- alpha-BiLi: DFT-PBEsol (remark: doubtful) N(E) within ~0.2 eV of E_F 0.321 states/eV per atom
- AlGaAu, (110) film, with a thickness of about 11 Å: WC N(E) within ~0.2 eV of E_F 0.310 states/eV per atom
- monoclinic PbAu2BaO4 [C2/m]: revPBE (remark: doubtful) N(E) within ~0.2 eV of E_F 0.178 states/eV per atom
- trigonal SiNb2N3 [P-3m1], (10-10) surface plane, 9.9-Å-thick slab: DFT-PBE N(E) within ~0.2 eV of E_F 0.470 states/eV per atom
- monoclinic PdPTe [Cm]: DFT-PBEsol N(E) within ~0.2 eV of E_F 0.423 states/eV per atom, average v_F 7.615 10⁵ m/s
- PdNi [C2/m]: DFT-r2SCAN N(E) within ~0.2 eV of E_F 1.086 states/eV per atom, average v_F 2.973 10⁵ m/s, near-E_F spin polarization -77.26 %, largest on-site spin moment 0.957 Bohr magnetons
- NbMoSe4 [Cm], sheet, 1 layer: PBE+D3(BJ) N(E) within ~0.2 eV of E_F 0.680 states/eV per atom
- W2Mo5 [C2/m]: r2SCAN+SOC N(E) within ~0.2 eV of E_F 0.528 states/eV per atom
- monoclinic NiRuGe2 [P21], (001) surface plane, 4.7-Å-thick slab: DFT-PBEsol (remark: doubtful) N(E) within ~0.2 eV of E_F 0.464 states/eV per atom
- VAlO3 [R-3]: DFT-PBE N(E) within ~0.2 eV of E_F 0.516 states/eV per atom, near-E_F spin polarization 100 %, largest on-site spin moment 1.814 Bohr magnetons
- orthorhombic zirconium disilicide (ZrSi2) [Cmcm], (110) surface plane, 10.7-Å-thick slab: DFT-PBE N(E) within ~0.2 eV of E_F 0.356 states/eV per atom
- L12 AuCu3, (111) surface plane, 8.6-Å-thick slab: DFT-r2SCAN (remark: doubtful: the k-mesh, or the interpolation on it, may be too coarse) N(E) within ~0.2 eV of E_F 0.191 states/eV per atom
- monoclinic niobium ditelluride [C2/m], (010) surface plane, 3.6-Å-thick slab: DFT-PBEsol N(E) within ~0.2 eV of E_F 0.925 states/eV per atom
- Sn2Si3CGe4 [Imm2], (010) surface, 7.9 Å film: DFT-PBEsol N(E) within ~0.2 eV of E_F 0.367 states/eV per atom
- tetragonal Pd2LaSb2 [P4/nmm], (100) surface plane, 9.3-Å-thick slab: DFT (LDA) N(E) within ~0.2 eV of E_F 0.574 states/eV per atom
- tetragonal Si5C2Ge3 [I-4m2], (100) surface plane, 7.1-Å-thick slab: DFT (LDA) N(E) within ~0.2 eV of E_F 0.223 states/eV per atom
- monoclinic VHfSe4 [P21/c], (001) surface plane, 8.9-Å-thick slab: DFT-PBEsol N(E) within ~0.2 eV of E_F 0.457 states/eV per atom, near-E_F spin polarization 77.21 %, largest on-site spin moment 1.371 Bohr magnetons
- Li2AlGa2As [P3m1]: PBE+D3(BJ) N(E) within ~0.2 eV of E_F 0.203 states/eV per atom
- orthorhombic Pt2GeSi [Pmc21], (010) surface plane, 18.3-Å-thick slab: DFT-PBEsol N(E) within ~0.2 eV of E_F 0.377 states/eV per atom
- tetragonal PbNa [P4/mmm], (110) surface plane, 7.1-Å-thick slab: DFT-PBEsol N(E) within ~0.2 eV of E_F 0.679 states/eV per atom
- Co, (111) film, about 8 Å thick, with Au for the outermost Co: AM05 N(E) within ~0.2 eV of E_F 0.422 states/eV per atom, near-E_F spin polarization -35.06 %, largest on-site spin moment 1.635 Bohr magnetons
- Sc3CoC4 [Immm], (100) surface, 8.4 Å film: DFT (LDA) N(E) within ~0.2 eV of E_F 0.602 states/eV per atom
- rock salt scandium monosulfide [Fm-3m], (110) surface plane, 7.3-Å-thick slab: DFT-r2SCAN N(E) within ~0.2 eV of E_F 0.562 states/eV per atom
- trigonal Al3Ni2Co [P-3m1], (10-10) surface plane, 7.0-Å-thick slab: DFT-PBE N(E) within ~0.2 eV of E_F 0.587 states/eV per atom